Calculated properties

α-Al$_{2}$O$_{3}$ (R$\bar{3}$c), C$_{O}$ center, net spin moment: 0 μB for charge +2, 1 μB for charge +1; HISS (remark: it has rearranged away from the named sites; a lower electronic state was found; one charge is never the lowest (negative U); such values missed their lab check); relaxation energy in charge state +2, from the equilibrium geometry of charge state +1: 2.43 eV; electron–phonon coupling strength (Huang–Rhys factor) in charge state +2, from the geometry of charge state +1: 32; effective harmonic phonon energy of the q = +2 potential energy curve in the +2/+1 configuration coordinate diagram: 73 meV; relaxation energy in charge state +1, from the equilibrium geometry of charge state +2: 4.86 eV; electron–phonon coupling strength (Huang–Rhys factor) in charge state +1, from the geometry of charge state +2: 84; effective harmonic phonon energy of the q = +1 potential energy curve in the +2/+1 configuration coordinate diagram: 55 meV
bixbyite In$_{2}$O$_{3}$ (Ia$\bar{3}$), V$_{In}$–Ti$_{In}$ pair, first In site 6-coordinate by O, mean 2.18 Å, second In site 6-coordinate by O, mean 2.19 Å, spin-only moments 2 μB (charge +2) and 1 μB (charge +1); HISS (remark: the same atoms are lower as another defect; such values missed their lab check); relaxation energy in charge state +2, from the equilibrium geometry of charge state +1: 1.19 eV; electron–phonon coupling strength (Huang–Rhys factor) in charge state +2, from the geometry of charge state +1: 37; effective harmonic phonon energy of the q = +2 potential energy curve in the +2/+1 configuration coordinate diagram: 29 meV; relaxation energy in charge state +1, from the equilibrium geometry of charge state +2: 1.27 eV; electron–phonon coupling strength (Huang–Rhys factor) in charge state +1, from the geometry of charge state +2: 36; effective harmonic phonon energy of the q = +1 potential energy curve in the +2/+1 configuration coordinate diagram: 32 meV
3C-SiC (F$\bar{4}$3m), Ir$_{Si}$ center, net spin moment: 0 μB for charge +1, 1 μB for charge 0; DFT (r2SCAN) (remark: such values missed their lab check); relaxation energy in charge state +1, from the equilibrium geometry of charge state 0: 0.26 eV; electron–phonon coupling strength (Huang–Rhys factor) in charge state +1, from the geometry of charge state 0: 3.6; effective harmonic phonon energy of the q = +1 potential energy curve in the +1/0 configuration coordinate diagram: 60 meV; relaxation energy in charge state 0, from the equilibrium geometry of charge state +1: 0.24 eV; electron–phonon coupling strength (Huang–Rhys factor) in charge state 0, from the geometry of charge state +1: 3.3; effective harmonic phonon energy of the q = 0 potential energy curve in the +1/0 configuration coordinate diagram: 59 meV
diamond cubic Si, Cu$_{i}$–Sn$_{Si}$ pair, net spin moment: 0 μB for charge +1, 1 μB for charge 0; DFT (r2SCAN) (remark: depends on the cell's size; such values missed their lab check); relaxation energy in charge state +1, from the equilibrium geometry of charge state 0: 0.01 eV; electron–phonon coupling strength (Huang–Rhys factor) in charge state +1, from the geometry of charge state 0: 0.25; effective harmonic phonon energy of the q = +1 potential energy curve in the +1/0 configuration coordinate diagram: 31 meV; relaxation energy in charge state 0, from the equilibrium geometry of charge state +1: 0.01 eV; electron–phonon coupling strength (Huang–Rhys factor) in charge state 0, from the geometry of charge state +1: 0.25; effective harmonic phonon energy of the q = 0 potential energy curve in the +1/0 configuration coordinate diagram: 30 meV
diamond (C), Co$_{C}$ center, net spin moment: 2 μB for charge -1, 3 μB for charge -2; DD-r2SCAN (remark: such values missed their lab check); relaxation energy in charge state -1, from the equilibrium geometry of charge state -2: 0.22 eV; electron–phonon coupling strength (Huang–Rhys factor) in charge state -1, from the geometry of charge state -2: 3.9; effective harmonic phonon energy of the q = -1 potential energy curve in the -1/-2 configuration coordinate diagram: 56 meV; relaxation energy in charge state -2, from the equilibrium geometry of charge state -1: 0.23 eV; electron–phonon coupling strength (Huang–Rhys factor) in charge state -2, from the geometry of charge state -1: 4.0; effective harmonic phonon energy of the q = -2 potential energy curve in the -1/-2 configuration coordinate diagram: 57 meV
β-Si$_{3}$N$_{4}$, H$_{i}$–O$_{N}$ pair, 3-fold Si-coordinated N site, mean distance 1.74 Å, total magnetic moment 0 μB for q = -2 and 1 μB for q = -3, metastable configuration for q = -2; DD-r2SCAN (remark: it has rearranged away from the named sites; one charge is never the lowest (negative U); the pair isn't bound at some charges; such values missed their lab check); relaxation energy in charge state -2, from the equilibrium geometry of charge state -3: 1.34 eV; electron–phonon coupling strength (Huang–Rhys factor) in charge state -2, from the geometry of charge state -3: 27; effective harmonic phonon energy of the q = -2 potential energy curve in the -2/-3 configuration coordinate diagram: 44 meV; relaxation energy in charge state -3, from the equilibrium geometry of charge state -2: 1.38 eV; electron–phonon coupling strength (Huang–Rhys factor) in charge state -3, from the geometry of charge state -2: 30; effective harmonic phonon energy of the q = -3 potential energy curve in the -2/-3 configuration coordinate diagram: 41 meV
m-HfO$_{2}$, Lu$_{Hf}$–F$_{O}$ pair, on O bonded to 3 Hf at 2.08 Å on average, magnetization 0 μB per cell at charge 0 and 1 μB per cell at charge -1; hybrid DFT (HSE06) (remark: depends on the cell's size; such values missed their lab check); relaxation energy in charge state 0, from the equilibrium geometry of charge state -1: 1.03 eV; electron–phonon coupling strength (Huang–Rhys factor) in charge state 0, from the geometry of charge state -1: 26; effective harmonic phonon energy of the q = 0 potential energy curve in the 0/-1 configuration coordinate diagram: 34 meV; effective harmonic phonon energy of the q = -1 potential energy curve in the 0/-1 configuration coordinate diagram: 30 meV
w-AlN, V$_{N}$–V$_{Al}$ pair, net spin moment: 1 μB for charge -1, 0 μB for charge -2; hybrid DFT (HSE06) (remark: such values missed their lab check); relaxation energy in charge state -1, from the equilibrium geometry of charge state -2: 0.85 eV; electron–phonon coupling strength (Huang–Rhys factor) in charge state -1, from the geometry of charge state -2: 19; effective harmonic phonon energy of the q = -1 potential energy curve in the -1/-2 configuration coordinate diagram: 37 meV; relaxation energy in charge state -2, from the equilibrium geometry of charge state -1: 1.21 eV; electron–phonon coupling strength (Huang–Rhys factor) in charge state -2, from the geometry of charge state -1: 24; effective harmonic phonon energy of the q = -2 potential energy curve in the -1/-2 configuration coordinate diagram: 45 meV
wurtzite GaN, V$_{N}$–P$_{N}$ pair, net spin moment: 0 μB for charge +3, 1 μB for charge +2; hybrid DFT (HSE06) (remark: one charge is never the lowest (negative U); such values missed their lab check); relaxation energy in charge state +3, from the equilibrium geometry of charge state +2: 0.82 eV; electron–phonon coupling strength (Huang–Rhys factor) in charge state +3, from the geometry of charge state +2: 38; effective harmonic phonon energy of the q = +3 potential energy curve in the +3/+2 configuration coordinate diagram: 19 meV; relaxation energy in charge state +2, from the equilibrium geometry of charge state +3: 0.92 eV; electron–phonon coupling strength (Huang–Rhys factor) in charge state +2, from the geometry of charge state +3: 40; effective harmonic phonon energy of the q = +2 potential energy curve in the +3/+2 configuration coordinate diagram: 20 meV
low quartz (SiO$_{2}$), Tc$_{Si}$ center, net spin moment: 3 μB for charge 0, 4 μB for charge -1; HISS (remark: such values missed their lab check); relaxation energy in charge state 0, from the equilibrium geometry of charge state -1: 1.73 eV; electron–phonon coupling strength (Huang–Rhys factor) in charge state 0, from the geometry of charge state -1: 73; effective harmonic phonon energy of the q = 0 potential energy curve in the 0/-1 configuration coordinate diagram: 20 meV; relaxation energy in charge state -1, from the equilibrium geometry of charge state 0: 1.67 eV; electron–phonon coupling strength (Huang–Rhys factor) in charge state -1, from the geometry of charge state 0: 57; effective harmonic phonon energy of the q = -1 potential energy curve in the 0/-1 configuration coordinate diagram: 25 meV
zinc-blende GaAs, O$_{As}$ center, net spin moment: 1 μB for charge 0, 0 μB for charge -1; hybrid DFT (HSE06) (remark: one charge is never the lowest (negative U); such values missed their lab check); relaxation energy in charge state -1, from the equilibrium geometry of charge state 0: 0.52 eV
2H-MoTe$_{2}$ (P6$_{3}$/mmc), Co$_{Mo}$ center; r2SCAN+rVV10 with HSE06 band edges (remark: unreliable, as a larger cell changes the relaxation energy greatly; this method missed its lab check on levels); lattice reorganization energy λ (h⁺ capture, initial q = -1): 0.03 eV
rutile SnO2 (P42/mnm), Ni on Sn's site, net spin 3 μB at charge -1 and 2 μB at charge -2; hybrid DFT (HSE06) (remark: the spin is unsure; such values missed their lab check); relaxation energy in charge state -1, from the equilibrium geometry of charge state -2: 0.72 eV; electron–phonon coupling strength (Huang–Rhys factor) in charge state -1, from the geometry of charge state -2: 11; effective harmonic phonon energy of the q = -1 potential energy curve in the -1/-2 configuration coordinate diagram: 60 meV; relaxation energy in charge state -2, from the equilibrium geometry of charge state -1: 0.72 eV; electron–phonon coupling strength (Huang–Rhys factor) in charge state -2, from the geometry of charge state -1: 11; effective harmonic phonon energy of the q = -2 potential energy curve in the -1/-2 configuration coordinate diagram: 59 meV
zinc-blende SiGe, V$_{Si}$–B$_{Si}$ pair, alloy with ordered site occupancy, spin-only moment 0 μ_B at charge state +1, 1 μ_B at charge state 0; hybrid DFT (HSE06) (remark: the same atoms are lower as another defect; such values missed their lab check); relaxation energy in charge state +1, from the equilibrium geometry of charge state 0: 0.13 eV; electron–phonon coupling strength (Huang–Rhys factor) in charge state +1, from the geometry of charge state 0: 13; effective harmonic phonon energy of the q = +1 potential energy curve in the +1/0 configuration coordinate diagram: 10 meV; relaxation energy in charge state 0, from the equilibrium geometry of charge state +1: 0.11 eV; electron–phonon coupling strength (Huang–Rhys factor) in charge state 0, from the geometry of charge state +1: 13; effective harmonic phonon energy of the q = 0 potential energy curve in the +1/0 configuration coordinate diagram: 9 meV
zinc-blende ZnSe (F-43m), interstitial H, net spin 1 μB at charge 0 and 0 μB at charge -1; DFT (r2SCAN) (remark: one charge is never the lowest (negative U); from an extrapolated curve; such values missed their lab check); relaxation energy in charge state 0, from the equilibrium geometry of charge state -1: 0.68 eV
HfZrO4 (Pc), Sb on Hf's site, net spin 1 μB at charge -2 and 0 μB at charge -3, in a metastable form at charge -3; DD-r2SCAN (remark: one charge is never the lowest (negative U); the same atoms are lower as another defect; from an extrapolated curve; such values missed their lab check); relaxation energy in charge state -3, from the equilibrium geometry of charge state -2: 1.50 eV; electron–phonon coupling strength (Huang–Rhys factor) in charge state -3, from the geometry of charge state -2: 60
zinc-blende GaP (F-43m), Zr on Ga's site, net spin 1 μB at charge 0 and 2 μB at charge -1; DFT (r2SCAN) (remark: such values missed their lab check); relaxation energy in charge state 0, from the equilibrium geometry of charge state -1: 0.07 eV; electron–phonon coupling strength (Huang–Rhys factor) in charge state 0, from the geometry of charge state -1: 2.7; effective harmonic phonon energy of the q = 0 potential energy curve in the 0/-1 configuration coordinate diagram: 19 meV; relaxation energy in charge state -1, from the equilibrium geometry of charge state 0: 0.07 eV; electron–phonon coupling strength (Huang–Rhys factor) in charge state -1, from the geometry of charge state 0: 2.7; effective harmonic phonon energy of the q = -1 potential energy curve in the 0/-1 configuration coordinate diagram: 19 meV
B4 ZnO, Pt$_{Zn}$ center, total magnetic moment 0 μB for q = 0 and 1 μB for q = -1, metastable configuration at q = 0; hybrid DFT (HSE06) (remark: such values missed their lab check); relaxation energy in charge state 0, from the equilibrium geometry of charge state -1: 0.81 eV; electron–phonon coupling strength (Huang–Rhys factor) in charge state 0, from the geometry of charge state -1: 30; effective harmonic phonon energy of the q = 0 potential energy curve in the 0/-1 configuration coordinate diagram: 23 meV; effective harmonic phonon energy of the q = -1 potential energy curve in the 0/-1 configuration coordinate diagram: 23 meV; PL FWHM (0 K, hole capture, initial charge -1): 0.37 eV
A-La$_{2}$O$_{3}$, Bi$_{La}$ center, net spin moment: 1 μB for charge +1, 0 μB for charge 0; hybrid DFT (HSE06) (remark: one charge is never the lowest (negative U); such values missed their lab check); relaxation energy in charge state +1, from the equilibrium geometry of charge state 0: 0.78 eV; electron–phonon coupling strength (Huang–Rhys factor) in charge state +1, from the geometry of charge state 0: 20; effective harmonic phonon energy of the q = +1 potential energy curve in the +1/0 configuration coordinate diagram: 30 meV; relaxation energy in charge state 0, from the equilibrium geometry of charge state +1: 0.94 eV; electron–phonon coupling strength (Huang–Rhys factor) in charge state 0, from the geometry of charge state +1: 25; effective harmonic phonon energy of the q = 0 potential energy curve in the +1/0 configuration coordinate diagram: 32 meV
diamond-cubic Ge (Fd-3m), S on Ge's site next to interstitial F, net spin 1 μB at charge 0 and 0 μB at charge -1; DD-r2SCAN (remark: one charge is never the lowest (negative U); it has rearranged away from the named sites; from an extrapolated curve; such values missed their lab check); relaxation energy in charge state -1, from the equilibrium geometry of charge state 0: 0.34 eV
quartz-type GeO$_{2}$, S$_{O}$ center, total magnetic moment 0 μB for q = +2 and 1 μB for q = +1, metastable configuration at q = +2; DFT (r2SCAN) (remark: the same atoms are lower as another defect; such values missed their lab check); relaxation energy in charge state +1, from the equilibrium geometry of charge state +2: 2.98 eV
rock-salt MgO, C$_{O}$ center, total magnetic moment 1 μB for q = +3 and 2 μB for q = +2, metastable configuration at q = +3; DFT (r2SCAN) (remark: it has rearranged away from the named sites; one charge is never the lowest (negative U); such values missed their lab check); relaxation energy in charge state +2, from the equilibrium geometry of charge state +3: 2.35 eV